Simulation summary

tetragonal Ba4Zr3O10 (space group #139)
functional: r²SCAN+rVV10 with PBEsol's Born charges and ε∞
static dielectric constant (at 0 K): 39.0

tetragonal Ba2HfO4 (space group #139)
functional: DFT-LDA
static dielectric constant (at 0 K): 33.5

anatase-type SnO2 (space group I41/amd)
functional: DFT (PBEsol)
remark: the same calculation in r2SCAN+rVV10 missed its lab check
static dielectric constant (at 0 K): 9.8

orthorhombic RbTaO3 (space group #38)
functional: r²SCAN+rVV10 with PBEsol's Born charges and ε∞
remark: this method missed its lab check; a very soft mode makes the permittivity uncertain along one axis; functionals disagree over twofold along one direction; functionals disagree on whether it's polar; the cell is polar, so this may be a frozen ferroelectric's response; one mode may be slightly unstable; the soft mode is very sensitive to the pseudopotentials
static dielectric constant (at 0 K): 2040.0